Simulation summary

gaseous HOBr (name: hypobromous acid) was studied in ωB97X-D3(BJ), where its O-H distance equals 0.965 Å, its O-Br distance equals 1.815 Å and its Br-O-H angle equals 104 degrees.

the transition state of the gas-phase oxidative addition Ir(MeCp) + H2O → IrH(MeCp)(OH) (singlet path) was studied in ωB97X-D3(BJ), where its O-H distance (breaking bond) equals 1.19 Å, its O-H Mayer bond order (breaking bond) equals 0.48, its Ir-O distance (forming bond) equals 2.08 Å, its Ir-O Mayer bond order (forming bond) equals 0.48, its Ir-H distance (forming bond) equals 1.74 Å and its Ir-H Mayer bond order (forming bond) equals 0.55.

the reactant complex of the gas-phase oxidative addition Mo(CH2CHCH2)Cp(CO) + CH3OH → MoH(CH2CHCH2)(CH3O)Cp(CO) (singlet) was studied in ωB97X-D3(BJ), where its O-H distance (bond that the reaction breaks) equals 0.96 Å, its O-H Mayer bond order (bond that the reaction breaks) equals 0.93, its Mo-O distance (bond that the reaction forms) equals 2.27 Å, its Mo-O Mayer bond order (bond that the reaction forms) equals 0.27, its Mo-H distance (bond that the reaction forms) equals 2.68 Å and its Mo-H Mayer bond order (bond that the reaction forms) equals 0.03.

Within ωB97X-D3(BJ), the reactant complex of the gas-phase oxidative addition RhCp + CH3OH → RhH(CH3O)Cp (triplet) is found to have a O-H distance (bond that the reaction breaks) of 0.96 Å, a O-H Mayer bond order (bond that the reaction breaks) of 0.96, a Rh-O distance (bond that the reaction forms) of 2.24 Å, a Rh-O Mayer bond order (bond that the reaction forms) of 0.20, a Rh-H distance (bond that the reaction forms) of 2.76 Å and a Rh-H Mayer bond order (bond that the reaction forms) of 0.00.

Within ωB97X-D3(BJ), the gas-phase transition state leading from Ni(CO)3 and CH3OH to the oxidative-addition product NiH(CH3O)(CO)3 (singlet path) is found to have a O-H distance (breaking bond) of 1.81 Å, a O-H Mayer bond order (breaking bond) of 0.16, a Ni-O distance (forming bond) of 1.92 Å, a Ni-O Mayer bond order (forming bond) of 0.64, a Ni-H distance (forming bond) of 1.42 Å and a Ni-H Mayer bond order (forming bond) of 0.69.

gaseous HOBr⁻ (doublet, in loosely held pieces, anion of: hypobromous acid) was studied in ωB97X-D3(BJ), where its O-H distance equals 1.001 Å, its O-Br distance equals 3.248 Å and its Br-O-H angle equals 0 degrees.

Within ωB97X-D3(BJ), the bimolecular gas-phase abstraction step OH + SiH3N(CH3)2 → H2O + SiH3N(CH2)(CH3) is found to have a O-H distance (new bond in the second product) of 0.96 Å, a O-H Mayer bond order (new bond in the second product) of 1.00 and a Hirshfeld charge on the O in the second product of -0.33 e.

Within ωB97X-D3(BJ), the gas-phase oxidative addition CoCp(CO) + H2O → CoHCp(OH)(CO) is found to have a O-H distance (broken bond, in the product) of 2.36 Å, a O-H Mayer bond order (broken bond, in the product) of 0.00, a Co-O distance (new bond in the product) of 1.87 Å, a Co-O Mayer bond order (new bond in the product) of 0.95, a Co-H distance (new bond in the product) of 1.45 Å and a Co-H Mayer bond order (new bond in the product) of 0.83.

Within ωB97X-D3(BJ), the reactant complex of the gas-phase oxidative addition RhCp + H2O → RhHCp(OH) (triplet) is found to have a O-H distance (bond that the reaction breaks) of 0.97 Å, a O-H Mayer bond order (bond that the reaction breaks) of 0.97, a Rh-O distance (bond that the reaction forms) of 2.28 Å, a Rh-O Mayer bond order (bond that the reaction forms) of 0.23, a Rh-H distance (bond that the reaction forms) of 2.70 Å and a Rh-H Mayer bond order (bond that the reaction forms) of 0.00.

Within ωB97X-D3(BJ), the transition state of the gas-phase oxidative addition Ru(Me-amd)2(CO) + H2O → RuH(Me-amd)2(OH)(CO) (singlet path; Me-amd: N,N'-dimethylacetamidinate) is found to have a O-H distance (breaking bond) of 1.67 Å, a O-H Mayer bond order (breaking bond) of 0.16, a Ru-O distance (forming bond) of 2.11 Å, a Ru-O Mayer bond order (forming bond) of 0.70, a Ru-H distance (forming bond) of 1.54 Å and a Ru-H Mayer bond order (forming bond) of 0.76.

the reactant complex of the gas-phase oxidative addition Ir(C2H4)Cp + H2O → IrH(C2H4)Cp(OH) (singlet) was studied in ωB97X-D3(BJ), where its O-H distance (bond that the reaction breaks) equals 0.97 Å, its O-H Mayer bond order (bond that the reaction breaks) equals 0.96, its Ir-O distance (bond that the reaction forms) equals 2.22 Å, its Ir-O Mayer bond order (bond that the reaction forms) equals 0.32, its Ir-H distance (bond that the reaction forms) equals 2.64 Å and its Ir-H Mayer bond order (bond that the reaction forms) equals 0.00.

Within ωB97X-D3(BJ), the bimolecular gas-phase abstraction step OH + SiH3CH3 → H2O + SiH3CH2 is found to have a O-H distance (new bond in the second product) of 0.96 Å, a O-H Mayer bond order (new bond in the second product) of 1.00 and a Hirshfeld charge on the O in the second product of -0.33 e.

the transition state of the gas-phase oxidative addition Ru(C6H6) + H2O → RuH(C6H6)(OH) (triplet path) was studied in ωB97X-D3(BJ), where its O-H distance (breaking bond) equals 1.42 Å, its O-H Mayer bond order (breaking bond) equals 0.34, its Ru-O distance (forming bond) equals 2.08 Å, its Ru-O Mayer bond order (forming bond) equals 0.55, its Ru-H distance (forming bond) equals 1.64 Å and its Ru-H Mayer bond order (forming bond) equals 0.61.

the Ru(CO)3···CH3OH precursor complex on the gas-phase oxidative-addition pathway to RuH(CH3O)(CO)3 (singlet) was studied in ωB97X-D3(BJ), where its O-H distance (bond that the reaction breaks) equals 0.96 Å, its O-H Mayer bond order (bond that the reaction breaks) equals 0.95, its Ru-O distance (bond that the reaction forms) equals 2.19 Å, its Ru-O Mayer bond order (bond that the reaction forms) equals 0.21, its Ru-H distance (bond that the reaction forms) equals 2.71 Å and its Ru-H Mayer bond order (bond that the reaction forms) equals 0.00.

the gas-phase reaction Si(CH3)2(N(CH3)2)2 + Si(O)(OSiH3)3 → Si(CH2)(CH3)(N(CH3)2)2 + Si(OH)(OSiH3)3 (second reactant: a molecular model of a non-bridging oxygen, which is an Si-O radical; surface modeled: silica) was studied in ωB97X-D3(BJ), where its O-H distance (new bond in the second product) equals 0.96 Å, its O-H Mayer bond order (new bond in the second product) equals 0.93 and its Hirshfeld charge on the O at the reaction site in the second product equals -0.31 e.

Within ωB97X-D3(BJ), the gas-phase oxidative addition Rh(C2H4)2(acac) + H2O → RhH(C2H4)2(acac)(OH) (acac: acetylacetonate) is found to have a O-H distance (broken bond, in the product) of 2.46 Å, a O-H Mayer bond order (broken bond, in the product) of 0.00, a Rh-O distance (new bond in the product) of 1.97 Å, a Rh-O Mayer bond order (new bond in the product) of 0.91, a Rh-H distance (new bond in the product) of 1.50 Å and a Rh-H Mayer bond order (new bond in the product) of 0.87.